formula & space group & system & method & remark & result \\
\hline
niobium mononitride (NbN) & P-6m2, hexagonal & calcium diffusion by exchange with a vacancy, substitutional on the Nb site, paired with a Nb vacancy, chemical potentials limited by the elemental phases or spontaneous vacancy formation, competing compounds neglected & DFT-r2SCAN & this method missed its lab check; a structure wasn't relaxed in its final electronic state; diffusion in real samples may be far faster & activation energy of diffusion with equilibrium vacancies, Nb-rich 6.04 eV; activation energy of diffusion with equilibrium vacancies, N-rich 3.38 eV \\
the gas-phase protolysis Rh(hfac)(CO)2 + HCl → RhCl(CO)2 + Hhfac & - & Hhfac: hexafluoroacetylacetone (enol), hfac: hexafluoroacetylacetonate & r2SCAN-D4//ωB97X-D3(BJ) & the same calculation in ωB97M-V missed its lab check on activation energies; the saddle lies below the separated products & Δ‡H at 298 K (singlet PES, referenced to separated reactants) 51.3 kJ mol⁻¹ \\
solid Li2(diglyme)(hfac)2(H2O) & - & disordered molecular crystal modeled as ordered, space group P-1, 2 formula units in the primitive cell & PBE0-D4//rev-vdW-DF2 & the same calculation in rev-vdW-DF2 missed its lab check on differences between like compounds & enthalpy of sublimation at 298 K 143.4 kJ mol⁻¹ \\
loss of one H atom from adsorbed SiHBr$_3$ to the surface, forming SiBr$_3$* and H*, on Si-terminated Mo$_5$Si$_3$(110) & - & - & harmonic transition-state theory on RPBE//rev-vdW-DF2 & the saddle is mainly another motion than the bond's breaking; the reactant is unbound in this method, so this means little & decadic logarithm of the forward rate coefficient in s⁻¹ at 200 °C 10.8; decadic logarithm of the forward rate coefficient in s⁻¹ at 300 °C 11.1; decadic logarithm of the forward rate coefficient in s⁻¹ at 400 °C 11.3 \\
C & Fd-3m & W on C's site, charge +2, W relaxed off the site, no free-carrier scattering, 1e20 defects/cm³ & PBEsol (partly with r2SCAN force constants) + T-matrix and Boltzmann transport & the same calculation in r2SCAN missed its lab check on dopants that give free carriers; from a small supercell, whose images affect the defect strongly & κ$_{lat}$(200 K) 423 W/m-K; κ$_{lat}$(400 K) 318 W/m-K; κ$_{lat}$(600 K) 304 W/m-K \\
partially Cl-exchanged GaN(10-10) (1.0 NH$_2$ per nm² replaced by Cl), originally with one NH$_2$ on each top Ga and one H on each top N & - & reaction NH2(surface) + 1/2 Cl2(g) → Cl(surface) + 1/2 N2(g) + H2(g), simulation cell with a 0.99 nm² cross-section parallel to the surface & r2SCAN+rVV10 & not checked against measurements & mean ΔE$_{rxn}$ from zero up to this coverage -1.12 eV \\
gaseous Ru(PF3)3 & - & name: tris(trifluorophosphine)ruthenium & binary-encounter-Bethe (BEB) theory on G0W0 levels//ωB97X-D3(BJ) & not checked against measurements; a ground state's spin is unsure & total electron-impact ionization cross section at 10 eV 0.418 Å²; total electron-impact ionization cross section at 12 eV 1.25 Å²; total electron-impact ionization cross section at 15 eV 2.63 Å²; total electron-impact ionization cross section at 20 eV 5.96 Å²; total electron-impact ionization cross section at 30 eV 13.1 Å²; total electron-impact ionization cross section at 50 eV 20.2 Å² \\
zero-bias MIM junction of FE ZrO$_2$(001) (Pca2_1) with Mo(110) on both sides & - & 8 cation planes thick, bcc Mo strained to fit the film, abrupt single-domain model, polarization counted from cubic fluorite, with 1/2 O removed and 1/2 N added for each outermost cation at its top interface, polarized away from the top interface & TASK on r2SCAN+rVV10 geometries & not checked against measurements & out-of-plane electric field in the film (negative when opposite to the polarization) 0.5 MV/cm \\
gas-phase protolysis Ir(cod)Cp + HCl → Ir(cod)Cl + CpH & - & cod: 1,5-cyclooctadiene & PW6B95-D3(BJ)//ωB97X-D3(BJ) & the same calculation in ωB97M-V missed its lab check on transition metals' reaction enthalpies & ΔH$_r$(T = 298 K) 100.5 kJ mol⁻¹ \\
amorphous oxide with a metal composition of In:Ga:Zn = 3:1:1 & - & In atom (with a share of the trapped electrons; neighbours O at 2.12, 2.16, 2.18 and 2.44 Å; nearest metal Ga at 2.70 Å; 1.44 Å from the defect) at an O vacancy with one H 2.9 Å away (charge -1; as H on metal; the missing O was bonded to 2 In, 1 Ga and 1 Zn; the metals nearest to the vacant site are In at 1.4 Å, Ga at 1.7 Å, In at 2.5 Å, Zn at 2.5 Å and In at 3.6 Å) & r2SCAN ΔSCF & not checked against measurements; a learned potential made the glass; metals trap two of the electrons, and in HSE06 such forms are almost never as stable as charge +1; without the cell's charged background, about 0.2 eV higher per unit of positive charge & XPS chemical shift ΔE$_b$ of the In 3d level relative to its mean in the defect-free film -0.21 eV \\
SiH$_4$ adsorbed on F-precovered (16.3 nm⁻²) Si-terminated NbSi$_2$(10-12) & - & 1.53 nm² of surface per periodic cell & r2SCAN+rVV10//rev-vdW-DF2 & the same calculation in rev-vdW-DF2 missed its lab check on clean surfaces; the surface itself rearranges; it may split as it lands; the layer has a lower arrangement that the search missed; may include a further rebuilding of the surface & adsorbate binding energy (negative = attractive) -0.24 eV \\
amorphous In-Zn oxide (In:Zn = 2:1) & - & In atom (bonded to 6 O; 3.30 Å from the defect) at interstitial H (charge +1; as a hydroxyl; nearest metals In at 2.6 Å, In at 2.7 Å, In at 2.7 Å, Zn at 2.8 Å and In at 2.9 Å) & DFT-r2SCAN & such values missed their lab check, which had only other elements; a learned potential made the glass; includes a lasting rearrangement of the glass & quadrupole coupling constant C_Q of ¹¹⁵In 182 MHz; electric field gradient asymmetry parameter 0.51 \\